Computed values

1. tetragonal HfO2(100)/HfSiO4(101) interface: r2SCAN+rVV10 with HSE06 band edges valence band lineup (HfO2 measured from HfSiO4) 0.337 eV, conduction band lineup (HfO2 measured from HfSiO4) -0.649 eV
2. Mg in Ni at 600 K: r2SCAN meta-GGA segregation free energy at grain boundaries (ΔF_seg) -0.566 eV, ΔE_seg (deepest site) -0.675 eV, solute relaxation volume 4.36 Å^3
3. TlErS2(0001) on a NaErS2(0001) substrate: r2SCAN+rVV10 work of separation 0.888 J m⁻², shortest distance across the interface 3.01 Å, interface dipole 1.66 eV
4. LiC(011)/Cu2GeS3(010) interface: r2SCAN+rVV10 with HSE06 band edges valence band lineup (LiC measured from Cu2GeS3) -2.99 eV, conduction band lineup (LiC measured from Cu2GeS3) 0.419 eV
5. VRh3(110) on a perovskite CaSnO3(010) substrate, coincidence cell 2: r2SCAN+rVV10 shortest distance across the interface 1.79 Å, interface dipole -0.0194 eV
6. InGaP2(001) [zincblende (100)]/Sr2Si(001) interface: r2SCAN+rVV10 with HSE06 band edges valence band lineup (InGaP2 measured from Sr2Si) -0.416 eV, conduction band lineup (InGaP2 measured from Sr2Si) 0.573 eV
7. L12 Cu3Au (111) surface (Pm-3m, #221): r2SCAN meta-GGA surface energy σ 1.33 J m⁻²
8. SrGe contact to Ge(111): r2SCAN with HSE06 band edges electron injection barrier 0.744 eV, hole injection barrier -0.0913 eV
9. GaP(110)/BaSiN2(010) interface: r2SCAN+rVV10 with HSE06 band edges valence band lineup (GaP measured from BaSiN2) -1.05 eV, conduction band lineup (GaP measured from BaSiN2) -2.97 eV
10. Pt(111) on a NdHg(111) substrate: r2SCAN+rVV10 work of separation 3.77 J m⁻², shortest distance across the interface 2.77 Å, contact potential V_c 3.13 eV
11. V3Sb(100) on a Fe2B(001) substrate: r2SCAN+rVV10 work of separation 4.45 J m⁻², shortest distance across the interface 2.14 Å, contact potential V_c -1.80 eV
12. Nb(110) in contact with SrF2(111): r2SCAN+rVV10 equilibrium interfacial distance d_0 2.37 Å